DFT results

Pb6STe5 (C2/m), -1% biaxial strain in the (010) plane
functional: r2SCAN meta-GGA
conduction-band effective mass: 0.15 m_e

In2Ni3AgZr2 (#115), -1.5% uniaxial deformation along [001]
functional: HSE06 hybrid DFT
volume: 16.3 Å^3/atom

PbInScCl6 (#149)
functional: DSH
calculated minimum direct band gap: 5.111 eV

HfAgGe2 (P4/nmm)
functional: HSE06 hybrid DFT
elastic constant C33: 162.3 GPa
elastic constant C44: 68.79 GPa
Poisson's ratio from the Hill-averaged bulk and shear moduli: 0.269
speed of sound (longitudinal, polycrystalline): 4.493 km s⁻¹
transverse sound velocity v_t of the polycrystalline aggregate: 2.525 km s⁻¹
Debye temperature derived from elastic moduli: 320.4 K

InB3P2Sb2 (#35)
functional: r2SCAN meta-GGA
electronic DOS in a window of about ±0.2 eV centered on the Fermi energy: 0.425 states/eV per atom

Mg2Ba2SiGe (#26)
functional: r2SCAN meta-GGA
median optical transition energy E_med: 1.989 eV

carbon diselenide (#33)
functional: LAK
calculated energy gap: 2.43 eV

Pb2S3 (#14)
functional: PET-OMat-S (machine-learned potential)
volume: 26.5 Å^3/atom